[DFT-HSE06] HfTeH2 (R3m, no. 160): computed E_gap = 0.8 eV
[HSEsol+SOC] Cs2OsO2F4 (C2/m, no. 12), (010) face, 6.3 Å thick: computed E_gap = 3.1 eV
[HSE03] zirconium diphosphate (Pnnm, no. 58), (001) face, 10.9 Å thick: computed E_gap = 4.1 eV
[DFT-r2SCAN] CrMnRuSb (F-43m): computed E_gap = 0.0 eV